DFT results

## Li2O (Fm-3m), +0.75% shear strain between [001] and [110]
PET-OMat-S (machine-learned potential) results
elastic strain energy: 0.078 meV/atom
shearing stress (τ): 0.425 GPa

## clausthalite (lead selenide), +2.25% biaxial strain in the (001) plane, other dimensions held
PET-OMAD-S (machine-learned potential) results
elastic strain energy: 10.97 meV/atom
half-trace of the in-plane stress tensor (compression negative): 2.584 GPa

## KLiTe (P4/nmm, no. 129), +2% uniaxial strain along [001]
PBEsol results
elastic strain energy: 0.674 meV/atom
applied uniaxial stress (σ > 0 for tension): 0.454 GPa

## α-alane, +1.5% biaxial strain in the (0001) plane, other dimensions held
PET-OMat-S (machine-learned potential) results
elastic strain energy: 0.535 meV/atom
half-trace of the in-plane stress tensor (compression negative): 0.532 GPa

## B1 barium sulfide, -0.5% biaxial strain in the (001) plane
PET-OMAD-S (machine-learned potential) results
elastic strain energy: 0.555 meV/atom
half-trace of the in-plane stress tensor (compression negative): -0.567 GPa

## cubic boron arsenide (F-43m, no. 216), +2.4% uniaxial strain along [001]
r²SCAN results
elastic strain energy: 6.284 meV/atom
applied uniaxial stress (σ > 0 for tension): 6.384 GPa

## antifluorite rubidium selenide (Fm-3m, no. 225), +0.75% biaxial strain in the (001) plane
r²SCAN results
elastic strain energy: 0.392 meV/atom
half-trace of the in-plane stress tensor (compression negative): 0.206 GPa

## Cu2Al3 (P-3m1, no. 164), -2% biaxial strain in the (0001) plane
PET-MAD-S 1.6 (machine-learned potential) results
elastic strain energy: 9.406 meV/atom
half-trace of the in-plane stress tensor (compression negative): -5.274 GPa